{"compound": "a-HfO₂ with 6.7 F/nm²", "system": "reaction MoO2Cl2 → MoO2Cl* + Cl* (with one of the surface's O pulled off it and onto the Mo in the product's settled form), supercell area of 1.19 nm²", "method": "rev-vdW-DF2//r2SCAN+rVV10", "remark": "r2SCAN+rVV10 missed its lab check on barriers; one patch of a glass that a learned potential made; the slab has a lower form", "transition-state energy (relative to the separated reactants) [eV]": -0.54}
{"compound": "amorphous SiO2 with 4.1 OH per nm²", "system": "reaction O-H* + Ru(EtCp)2 → O-Ru(EtCp)* + EtCpH (Ru(EtCp)2 = bis(ethylcyclopentadienyl)ruthenium) at a full inhibitor layer of (tert-butyl)(dimethylamino)dimethylsilane (bound by SiMe2(tBu)(NMe2) + H* → SiC6H15* + C2H7N; 2.1 per nm²), less one molecule per cell,, 1.45 nm² cell", "method": "r2SCAN+rVV10", "remark": "not checked against measurements; a higher saddle may lie on the way; an unconfirmed saddle; one patch of a glass that a learned potential made; the slab has a lower form", "transition-state energy (relative to the separated reactants) [eV]": 1.50, "activation barrier (from the adsorbed state) [eV]": 2.40}
{"compound": "bare W(110)", "system": "reaction [C4H9S]* + HfCpCl3 → Cl* + [C4H9S]Hf(C5H5)Cl2 (HfCpCl3 = trichloro(cyclopentadienyl)hafnium) at a full inhibitor layer of butanethiol (bound by BuSH → C4H9S* + ½ H2; 6.1 per nm²), less one molecule per cell,, 1.48 nm² cell", "method": "r2SCAN+rVV10", "remark": "not checked against measurements; from a constrained structure, not a true saddle; the reference layer relaxed to a lower form", "transition-state energy (relative to the separated reactants) [eV]": 1.10, "activation barrier (from the adsorbed state) [eV]": 1.65}
{"compound": "clean Cu(111) surface", "system": "reaction Ru(tmm)(CO)3 → Ru(CO)3* + tmm* (Ru(tmm)(CO)3 = tricarbonyl(trimethylenemethane)ruthenium) at a full inhibitor layer of 1,2,4-triazole (bound by triazole → C2H2N3* + ½ H2; 5.4 per nm²), supercell area of 1.48 nm²", "method": "r2SCAN+rVV10", "remark": "not checked against measurements; a lower path may exist; from a constrained structure, not a true saddle; the inhibitors move aside, over an unknown barrier", "transition-state energy (relative to the separated reactants) [eV]": 1.91, "activation barrier (from the adsorbed state) [eV]": 2.36, "shift of the transition-state energy by the inhibitor (inhibited less uninhibited surface, each at its best site) [eV]": 2.44}
{"compound": "clean TiN(100)", "system": "reaction [C2H5O]* + Ru(chd)(CO)3 → [C2H5O]Ru(chd)(CO)2* + CO (Ru(chd)(CO)3 = tricarbonyl(1,3-cyclohexadiene)ruthenium) at a full inhibitor layer of ethanol (bound by EtOH → C2H5O* + ½ H2; 6.7 per nm²), less one molecule per cell,, supercell area of 1.78 nm²", "method": "r2SCAN+rVV10", "remark": "not checked against measurements; from a constrained structure, not a true saddle", "transition-state energy (relative to the separated reactants) [eV]": 2.94, "activation barrier (from the adsorbed state) [eV]": 3.65}
{"compound": "clean Ru(101̄0) surface", "system": "reaction MoCl5 → MoCl4* + Cl* at a full inhibitor layer of (dimethylamino)trimethylsilane (bound by SiMe3(NMe2) → SiC5H14N* + ½ H2; 2.2 per nm²), supercell area of 0.92 nm²", "method": "rev-vdW-DF2//r2SCAN+rVV10", "remark": "not checked against measurements; its electronic state is in doubt; r2SCAN+rVV10's magnetism here may be an artefact", "transition-state energy (relative to the separated reactants) [eV]": -4.76, "activation barrier (from the adsorbed state) [eV]": 0.40, "shift of the transition-state energy by the inhibitor (inhibited less uninhibited surface, each at its best site) [eV]": 1.98, "reaction energy (from the separated reactants to the adsorbed products) [eV]": -4.79}